Computed values

r²SCAN predicts that monoclinic lanthanum yttrium oxide (LaYO3) [P21/m, monoclinic] has a formation energy of -3.69 eV/atom.
r²SCAN gives rhombohedral Ge5PbSn2 [R3m, rhombohedral] a lowest optical phonon at the zone centre (negative if imaginary) of 29.20 cm⁻¹.
GW (G₀W₀@HSE06) predicts that monoclinic PtS4Se2Sn2 [C2/m, monoclinic] ((100) biaxial strain, ε = +0.5%) has a calculated band gap of 1.51 eV.
MACE-MPA-0 (machine-learned potential) predicts that trigonal ordered Hf0.5Zr1.5PtN [P3m1, trigonal] has a lowest optical phonon at the zone centre (negative if imaginary) of 49.61 cm⁻¹.
rVV10 predicts that tetragonal strontium gold indium germanide (SrAuIn2Ge) [I4mm, tetragonal] (uniaxial strain ε = -0.5% along [110]) has a volume of 26.2 Å³/atom.
r²SCAN predicts that rhombohedral ordered Ga0.5Al0.5P [R3m, rhombohedral] ((0001) biaxial strain, ε = +1.5%) (remark: without LO-TO splitting) has a highest zone-center phonon of 429 cm-1.
PET-OMat-S (machine-learned potential) predicts that tetragonal Ta-Pt compound TaPt8 [I4/mmm, tetragonal] (uniaxial strain ε = +1.6% along [100]) has an energy relative to the unstrained cell of 2.504 meV/atom and a uniaxial stress, positive in tension of 3.065 GPa.
r2SCAN+SOC predicts that trigonal Al2LaSiSn [P3m1, trigonal] has a formation energy of -0.38 eV/atom.
vdW-DF-C09 predicts that trigonal calcium silver selenide (CaAg2Se2) [P-3m1, trigonal] has a volume of 22.7 Å³/atom.
HSE predicts that 2H-CSi [P63mc, hexagonal] (uniaxial strain ε = -0.5% along [11-20]) has a calculated smallest direct gap of 5.129 eV. In the lab, unstrained CSi (cubic, F-43m) shows a smallest direct gap of 6.0 eV (300 K).
revTPSS gives ZrMoS2SeTe [P1] a density of states within about 0.4 eV of the Fermi level of 0.595 states/eV per atom.
mBEEF gives orthorhombic Nb-Mo compound NbMo2 [Cmmm, orthorhombic] (in the unit cell of WMo2) a density of states within about 0.2 eV of the Fermi level of 0.509 states/eV per atom.
SevenNet-l3i5 (machine-learned potential) gives trigonal GeSi9Sn2 [P3m1, trigonal] a volume of 23.0 Å³/atom.
PET-OMat-S+D3(BJ) (machine-learned potential) gives Hf2ZrS2Se4 [C2/m] (-3% biaxial strain in the (001) plane, other dimensions held) an energy relative to the unstrained cell of 13.82 meV/atom and a mean in-plane stress, positive in tension of -3.386 GPa.
r2SCAN+D3(BJ) gives monoclinic copper fluoride (CuF3) [C2/m, monoclinic] ((001) biaxial strain, ε = -1.6%) a lattice constant a of 4.917 Å, a lattice constant b of 8.505 Å, a lattice constant c of 4.779 Å, a density of 4.258 g/cm³, a mean distance to the nearest neighbour of 1.888 Å and a shortest distance from Cu to its first shell of neighbours of 1.887 Å.
r²SCAN predicts that rhombohedral ordered Sn0.6Ge0.2Si0.2 [R3m, rhombohedral] has a formation energy of 0.10 eV/atom.